Computed values

We ran HSEsol on MgSc5CuNi5 (space group Cm) (remark: doubtful: it includes the strain energy of another functional's geometry) and found that its MgSc₅Cu₆–MgSc₅Ni₆ mixing energy (Immm endmembers as reference) is 1.976 meV atom⁻¹.